formula; space group; system; method; remark; surface formation energy [J/m²]
orthorhombic ordered Zr0.5Ti0.5Si(010) surface; Pmc2_1; 15.4 Å film; LDA; doubtful: it includes the strain energy of another functional's geometry; 2.75